Computed values

r²SCAN gives ordered Ta0.5Nb0.5W2Mo (P-4m2, #115) a DOS(EF) of 0.42 per eV per atom.
r²SCAN predicts that Ru2YbP2 (I4/mmm, #139) has a DOS(EF) of 0.45 per eV per atom.
r2SCAN+rVV10 predicts that Bi5MnCe3 (P6_3/mcm, #193) has a DOS(EF) of 0.65 per eV per atom.
r²SCAN predicts that Ag3La2Ba (P4/mmm, #123) has a DOS(EF) of 0.89 per eV per atom.
r²SCAN predicts that Al3CuLa2 (P6_3/mmc, #194) has a DOS(EF) of 0.51 per eV per atom.
r²SCAN predicts that Pt2Pd5Ni5 (C2/m, #12) has a DOS(EF) of 1.03 per eV per atom.
r²SCAN gives cubic antiperovskite SnCa3N a DOS(EF) of 0.60 per eV per atom.
r²SCAN predicts that AuRhSr3 (P2_1/c, #14) has a DOS(EF) of 0.40 per eV per atom.
r²SCAN predicts that Cu3Si (I4/mmm) has a DOS(EF) of 0.29 per eV per atom.
r²SCAN gives Rh3Ru5 (Pmm2, #25) a DOS(EF) of 0.93 per eV per atom.
r²SCAN gives Mn3Cr3P2 (C2, #5) a DOS(EF) of 0.57 per eV per atom.
r²SCAN gives LaIrAl4Si2 (P4/mmm) a DOS(EF) of 0.28 per eV per atom.